Calculated properties

formula, space group, case, experiment, method, remark, result
Ca7Ge4Cl28, P-1, -, -, r2SCAN+rVV10, -, shear modulus 5 GPa; Young's modulus 14 GPa
Cs2MgHgCdTe4, I222, -, -, an optimally tuned hybrid with spin-orbit coupling, -, computed band gap 2.7 eV
BaSr7Ga4Nb4O24 (10-11) surface, P3m1, -, -, r2SCAN meta-GGA, perhaps lowered by a distortion, surface energy 1.3 J/m2
K2Nd3Te2Se2S, R3m, -, -, r2SCAN+rVV10, -, formation energy -1.9 eV/atom
magnesium hafnium zirconium nitride (Mg2HfZr3N6), C2/m, (131)-oriented surface, -, r2SCAN meta-GGA, -, work function 2.2 eV
beta-Bi2O3, -, -, Bi2O3 (P21/c): refractive index = 2.48 (at 580 nm), "r2SCAN, of the electrons alone, at long wavelengths", -, birefringence 0.027; refractive index 2.391
Mn2VO6, P42/mnm, -, -, r2SCAN+U, -, largest atomic moment 2.72 μB; magnetisation 0.95 T; lead of parallel spins over the best other order 16 meV per magnetic atom
Ba-Ir-Al compound Ba3Ir3Al2, P-62m, -, -, vdW-DF3-opt2, -, magnetic moment 0.0 μB/atom
ZrAl3C3, P63/mmc, -, -, r2SCAN meta-GGA, -, width of the clear window above the lowest plasmon 0.30 eV; width of the hyperbolic range of photon energy 1.26 eV; chroma C* 9; lightness L* 58; redness a* -6; yellowness b* -6
Ru-In-Ga compound RuInGa2, P2_1/c, -, -, r2SCAN+rVV10, -, shear modulus 66 GPa; Young's modulus 165 GPa
β-Lu2Si2O7, -, -, -, r2SCAN meta-GGA, -, magnetic moment 0.0 μB/atom
Mg-Al compound MgAl5, P6_3/mmc, -, -, r2SCAN meta-GGA, -, magnetic moment 0.0 μB/atom